Computed values

the gas-phase ion-pair formation e⁻ + HfCl(NMe2)3 → HfCl(NMe2)2⁺ + NMe2⁻ + e⁻ was studied in PBE0-D3(BJ)//ωB97X-D3(BJ) (remark: not checked against measurements), where its thermodynamic energy threshold E_thr at 0 K equals 9.61 eV.

Within ωB97M-V//ωB97X-D3(BJ), gaseous GeEtCl3 (name: trichloro(ethyl)germane) (remark: not checked against measurements) is found to have a vertical ionization potential of 11.01 eV, an adiabatic ionization energy of 10.14 eV, an adiabatic electron affinity E_ea of 1.26 eV and a vertical electron detachment energy of the anion of 3.11 eV.